Computed values

Calculations on rhombohedral SrCaO2 (R-3m) (2 + 2 superlattice) with MACE-MPA-0+D3(BJ) (machine-learned potential) yield a formation energy of -3.09 eV/atom. Calculations on KErO2 (R-3m) with DFT (r2SCAN) yield a calculated band gap of 2.74 eV. With DFT (PBEsol), we obtain for Pb4Cd2Se3S3 (Pmmn) (2 + 2 superlattice) a volume of 25.1 Å³/atom. Calculations on 1T-vanadium(IV) telluride (P-3m1) with LDA (VWN) yield a magnetic moment of 0.16 μB/atom. Calculations on orthorhombic Zr4TaWAu2 (Pmma) (2 + 2 superlattice) with vdW-DF3-opt1 (remark: doubtful: it includes the strain energy of another functional's geometry) yield a formation energy of -0.28 eV/atom. Calculations on ZrIr2Si (Cmcm) with PET-OMAD-S (machine-learned potential) yield a volume of 15.2 Å³/atom. With SevenNet-l3i5 (machine-learned potential), we obtain for orthorhombic VPdAu (Pmmm) (1 + 1 superlattice) a bulk modulus of 171 GPa. With hybrid DFT (HSE06), we obtain for tetragonal Mo2CoNi (I4/mmm) a calculated band gap of 0.00 eV. Calculations on monoclinic SbAs5 (Cm) with DFT (PBEsol) yield a formation energy of 0.02 eV/atom. Calculations on Mg2SnSiN4 (Cm) (1 + 1 superlattice) with AK13 (remark: doubtful) yield a hole mass (harmonic mean over directions) of 1.954 m_e. Calculations on orthorhombic Zr3SiC (Cmcm) with PET-OMat-S (machine-learned potential) yield a volume of 17.2 Å³/atom. With DFT (PBEsol), we obtain for rhombohedral Zr2Fe3W (R-3m) a density of states within about 0.4 eV of the Fermi level of 1.062 states/eV per atom, a spin polarisation near the Fermi level of -17.91 %, a shear modulus (Hill average) of 76.92 GPa, a Young's modulus (Hill average) of 205.0 GPa, an elastic constant C11 of 326.0 GPa and an elastic constant C12 of 136.1 GPa. Calculations on Sc2TaNbN4 (R3m) (2 + 2 superlattice) with PET-MAD-S 1.6 (machine-learned potential) yield a volume of 10.9 Å³/atom. Calculations on tetragonal MoW (P4/mmm) (3 + 3 superlattice) with PET-OMAD-S (machine-learned potential) yield a shear modulus (Hill average) of 106.1 GPa, a Young's modulus (Hill average) of 282.4 GPa, a Poisson's ratio (Hill average) of 0.330, a longitudinal speed of sound in a polycrystal of 5.292 km/s, a transverse speed of sound in a polycrystal of 2.663 km/s and an elastic Debye temperature of 356.4 K. Calculations on In4AlBP2Bi4 (C222) (1 + 1 superlattice) with DFT (r2SCAN) yield a volume of 29.7 Å³/atom. Calculations on orthorhombic TiNbFe3Pt3 (Pmmm) (2 + 2 superlattice) with DFT (PBEsol) yield a magnetic moment of 0.58 μB/atom. With PET-OMat-S (machine-learned potential), we obtain for orthorhombic Tl2K2SeS (Pmc2_1) (1 + 1 superlattice) a bulk modulus of 13 GPa. Calculations on monoclinic Ir3NiAu (P2/m) (1 + 1 superlattice) with DFT (r2SCAN) yield a density of states within about 0.4 eV of the Fermi level of 1.037 states/eV per atom, a spin polarisation near the Fermi level of -17.14 % and a largest spin moment on one atom of 0.810 μB. Calculations on rhombohedral Mo2Ni3Pt3 (R-3m) (1 + 1 superlattice) with DFT (PBEsol) (remark: doubtful) yield a largest spin moment on one atom of 0.701 μB. Calculations on Cu3Au-type Ni3Mn with optPBE-vdW yield a magnetic moment of 1.13 μB/atom. In the lab, Ni3Mn (Pm-3m) shows a saturation moment per atom of 1.1 μB (Cu3Au type, 0 K, ordered). With hybrid DFT (HSE06), we obtain for NbSiC2 (Pmc21) a calculated band gap of 0.00 eV. Calculations on BaPt2BiSb (P21/m) with mBEEF yield a density of states within about 0.4 eV of the Fermi level of 0.511 states/eV per atom. With DFT (PBEsol), we obtain for ZnHfO3 (R3c) a formation energy of -2.64 eV/atom. With DFT (LDA), we obtain for monoclinic Au2MnRhS4 (P2/c) (2 + 2 superlattice) (remark: doubtful: it includes the strain energy of another functional's geometry) a formation energy of -0.42 eV/atom. Calculations on Mn2FeCo (Amm2) (1 + 1 superlattice) with vdW-DF2 (remark: doubtful: it includes the strain energy of another functional's geometry) yield a formation energy of 0.13 eV/atom. Calculations on YAgTe2 (P-3m1) with hybrid DFT (HSE06) yield a volume of 28.8 Å³/atom. Calculations on orthorhombic Fe2Pd3Au (Cmmm) with PBEsol+DMFT yield a largest lasting moment of a d shell in the paramagnet of 2.855 μB and a largest instantaneous moment of a d shell of 2.981 μB. With RPA@r2SCAN, we obtain for cubic Cr2Rh (Fd-3m) a formation energy of 0.01 eV/atom. Calculations on tetragonal CsKGa2Pb2 (P4mm) with DFT (PBEsol) yield a density of states within about 0.4 eV of the Fermi level of 0.332 states/eV per atom. With N12, we obtain for A15 Nb3Te a formation energy of -0.31 eV/atom. With PET-MAD-S 1.6 (machine-learned potential), we obtain for epsilon1-Cu3Ge (Pmmn) a formation energy of 0.02 eV/atom. With PET-OMat-S (machine-learned potential), we obtain for cubic TiTaNbCo (F-43m) a volume of 15.6 Å³/atom.